Calculated properties

r2SCAN meta-GGA gives GdPd in #63 a shear modulus of 23 GPa and a Young modulus of 63 GPa.
the bands' velocities (r2SCAN, with PBEsol's spin-orbit correction) predicts that W₇Zr in #123 (spin-orbit: if heavy) has an unscreened plasma frequency (r2SCAN, spin-orbit corrected where applicable) of 5.78 eV.
Boltzmann equation in r2SCAN+rVV10 gives AgAlSiSe4 in I-4 a r2SCAN Boltzmann-transport lattice thermal conductivity anisotropy (highest/lowest direction) at 300 K of 1.01, a worst-direction phonon thermal conductivity k_ph at 300 K (Boltzmann transport, r2SCAN) of 1.89 W/(m K), a mode-averaged phonon linewidth normalized by frequency at 300 K in r2SCAN with van der Waals corrections of 2.5 % and a r2SCAN BTE lattice thermal conductivity at 300 K, averaged over x, y and z of 1.91 W/(m K).
r2SCAN meta-GGA predicts that a (102̄) slab of Sc₆Se₂Te in #14 has an E_surf of 0.9 J m-2.